Task: estimate the PBEsol result for BaIn₂O₄ (P2₁/m, No. 11).
Answer: energy of formation -1.98 eV per atom

Task: estimate the r²SCAN result for EuThB₄C₄ (P4/m, No. 83).
Answer: bulk modulus 176 GPa

As measured, MnF3 (monoclinic, C2/c) has an ordered moment of 4 μB (for Mn, 4.2 K).
Q: What does r2SCAN+U give for MnF3 (P6/m)?
A: The largest atomic moment is 3.31 μB, the magnetisation is 0.75 T and the lead of parallel spins over the best other order is 12.6 meV per magnetic atom.

Q: What does r²SCAN give for CaMnSb2 (P4/nmm)?
A: The energy of formation is -0.70 eV per atom.

Q: What does r2SCAN+D4 give for ZnSe₂ (P4̄2₁m, No. 113)?
A: The energy of formation is -0.46 eV per atom.

Q: What does r2SCAN+rVV10 give for CrWSi₄N₈ (P6̄m2, No. 187)?
A: The volume is 9.9 Å³ per atom.

Q: What does r2SCAN+U give for MnV₂O₇ (Cmmm, No. 65)?
A: The theoretical least direct gap is 1.21 eV.

Task: estimate the r2SCAN+U result for Cs₂ZnNiO₄ (I4̄, No. 82) (remark: the magnetic order is undecided).
Answer: largest atomic moment 1.95 μB and magnetisation 0.00 T

Task: estimate the r²SCAN result for SrAlSnH (P3m1, No. 156).
Answer: net moment 0.00 μB per atom

Task: estimate the PBE result for VOBr (R3̄, No. 148).
Answer: theoretical band gap 0.14 eV

Task: estimate the r2SCAN+rVV10 result for InAlN2 (Pmc21).
Answer: net moment 0.00 μB per atom

Q: What does the learned potential PET-MAD, at its own relaxed structure and not DFT's give for CsNa₄Cl₅ (I4mm, No. 107)?
A: The volume, as a learned potential alone relaxes it is 27.56 Å³ per atom, the formation energy, as a learned potential alone relaxes it is -2.038 eV per atom and the energy above rivals, as a learned potential alone relaxes it is 98 meV per atom.

Task: estimate the r2SCAN+U+rVV10 result for FeCr₂Br₆ (Cc, No. 9).
Answer: volume 26.0 Å³ per atom

Q: What does PBE force theorem give for K2MnCl5 (P4/mmm) (transition: Néel)?
A: The Curie-Weiss temperature by the force theorem is -427 K, the magnon bandwidth by the force theorem is 64 meV and the magnon speed by the force theorem is 46.9 km/s.

Task: estimate the r²SCAN result for K₂HgF₆ (Fm3̄m, No. 225).
Answer: largest atomic moment 0.56 μB, magnetisation 0.00 T and lead of parallel spins over the best other order -13 meV per magnetic atom

Q: What does r²SCAN give for Lu₂ZnMnO₆ (P2₁/c, No. 14)?
A: The energy of formation is -2.90 eV per atom.

Task: estimate the r²SCAN result for Ir₃Si₂ (P3̄m1, No. 164).
Answer: net moment 0.00 μB per atom

Q: What does r2SCAN+D4 give for P4S3Br2 (R3m)?
A: The net moment is 0.00 μB per atom.

Q: What does r²SCAN give for KOCN (Ima2, No. 46)?
A: The electronic permittivity by r2SCAN is 2.29.

Experiment gives LiZnSb (P63mc) a density of 5.222 g/cm³ (GaGeLi type).
Q: What does r2SCAN+rVV10 give for LiGaGe-type LiZnSb?
A: The density is 5.39 g/cm³, the energy above competing phases is -52 meV/atom and the cohesive energy is 2.47 eV/atom.

Q: What does r2SCAN+rVV10 give for Cs₂TaBr₆ (Fm3̄m, No. 225)?
A: The energy of formation is -1.57 eV per atom.

Q: What does r²SCAN give for YRh₂PtGa₂ (Cmmm, No. 65)?
A: The volume is 17.0 Å³ per atom.

Task: estimate the r²SCAN result for PtAl₂MoO₆ (Cmmm, No. 65).
Answer: largest atomic moment 0.47 μB, magnetisation 0.00 T, size of the spin polarisation at Fermi level 0.0 % and lead of parallel spins over the best other order -11.3 meV per magnetic atom

As measured, NiSi (Pnma) has a formation enthalpy of -20.6 kcal/mol (298 K).
Task: estimate the r²SCAN result for B2 NiSi (Pm-3m).
Answer: energy of formation -0.24 eV per atom

Measurements on NiSe2 (pyrite, Pa-3) find a density of 6.72 g/cm³ (powder, 298 K, pycnometry).
Q: What does r2SCAN+rVV10 give for NiSe₂ (Pa3̄, No. 205) (without spin polarization)?
A: The density is 7.05 g/cm³, the cohesive energy is 3.72 eV/atom and the states at Fermi level is 0.627 per eV per atom.

Task: estimate the r2SCAN+rVV10 result for Mn₂WO₆ (P312, No. 149).
Answer: largest atomic moment 4.05 μB, magnetisation 0.24 T and lead of parallel spins over the best other order -61 meV per magnetic atom

Task: estimate the r²SCAN result for LaHgGa (P6₃mc, No. 186).
Answer: net moment 0.00 μB per atom

Task: estimate the r2SCAN+rVV10 result for ZrGeTe (P4/nmm, No. 129).
Answer: energy of formation -0.92 eV per atom

Task: estimate the r²SCAN result for CaYbAs (I4/mmm, No. 139).
Answer: density 6.05 g/cm³, energy above competing phases 98 meV/atom, cohesive energy 3.40 eV/atom and states at Fermi level 0.83 per eV per atom

Q: What does r2SCAN+U give for Mn2TiRuO6 (Ibca)?
A: The theoretical band gap is 0.00 eV.

Task: estimate the r2SCAN+U result for Co2FeBO6 (Pnma).
Answer: net moment 0.00 μB per atom

Q: What does PBE give for SrCa (Pm-3m)?
A: The energy of formation is 0.03 eV per atom.